First-principles data

Ag7 Au2 Ga2(110) [C2/m], 9.3 Å thick | HISS (remark: doubtful: it includes the strain energy of another functional's geometry) | surface energy σ: 0.8 J/m^2
N2 Ta1 Y1(10-10) [R-3m], 3.7 Å thick | DFT-HSE06 (remark: doubtful: it includes the strain energy of another functional's geometry) | surface energy σ: 2.1 J/m^2
Ir1 Nb2 S6 [C2/m], sheet, layer number N = 1 | rev-vdW-DF2 | cleavage energy: 0.4 J/m^2
Co1 Pt2 Zr1, (100) film, thickness ≈ 8 Å, indexed as {110} in the underlying tetragonal cell, Ir substituted for the outermost Co | DFT-r2SCAN | density of states N(E) averaged over approximately EF ± 0.2 eV: 0.727 states/eV per atom | spin polarization near EF: -20.16 % | largest on-site spin moment: 2.041 μB
Cs1 I6 Rb2 Y1 [R3], tellurium substituting for iodine (TeI) (site 1 of 2), sublattice concentration 1/18 | RS-DDH (remark: doubtful) | calculated largest energy gap near the Fermi level: 2.919 eV
CaLaPdCu [F-43m], neutral Ca vacancy, 32-atom cell | DFT-PBEsol | density of states N(E) averaged over approximately EF ± 0.4 eV: 0.650 states/eV per atom
Br1 Co1 O2 Sr1 [Cmcm], neutral oxygen-site vacancy (VO), supercell size: 30 atoms | DFT-r2SCAN | density of states N(E) averaged over approximately EF ± 0.4 eV: 0.050 states/eV per atom | spin polarization near EF: -95.51 % | total magnetization of the cell: 12 μB | largest on-site spin moment: 1.733 μB
Sr2IrCu3Ga4 [P-4m2], neutral Ga interstitial, 30-atom cell, from the pure elements | DFT-PBEsol | formation energy: 1.2 eV
Co4Pt4Ni [I4/mmm] | PET-OMat-S (machine-learned potential) (remark: without LO-TO splitting) | highest phonon wavenumber at q = 0 (without LO–TO splitting): 232 1/cm
Pd5 Ti3 [P4/mmm], cadmium substituting for titanium (CdTi) (next to 9 Pd and 5 Ti), doped with 8.33% cadmium | optB88-vdW | density of states N(E) averaged over approximately EF ± 0.4 eV: 0.704 states/eV per atom
Ga3 V1 Zn3 [R-3m], aluminum substituting for zinc (Al_Zn), sublattice concentration 1/12 | DFT-HSE06 | energy of substitution: 0.1 eV
Ga1 Pd14 V1 [P4/mmm], neutral gallium on the palladium site (Ga_Pd) (site 5 of 5), supercell size: 32 atoms | r2SCAN+rVV10 | density of states N(E) averaged over approximately EF ± 0.4 eV: 0.891 states/eV per atom
Cd1 Pb1 S4 Sn2 [Pm], neutral tin-site vacancy (VSn) (3-fold site), supercell size: 32 atoms | PBEsol0 (remark: doubtful: the step to a band edge, which was taken from another method's bands, may not hold here) | calculated largest energy gap near the Fermi level: 1.391 eV | calculated electronic gap between occupied and empty levels: 1.391 eV
WRh3 [P63/mmc], (10-11) surface, 12.7 Å film | DFT-r2SCAN | work function φ: 4.6 eV
BeZn2Te3 [Imm2], (100) surface, 8.4 Å film | DFT-PBEsol | surface energy σ: 0.4 J/m^2
Co1 Ni6 Pt1 [P-6m2] | DFT-HSE06 (remark: doubtful: the cells may be in different spin or electronic states, so their differences needn't come from the stated change) | density of states N(E) averaged over approximately EF ± 0.4 eV: 0.371 states/eV per atom | spin polarization near EF: -40.21 % | largest on-site spin moment: 2.301 μB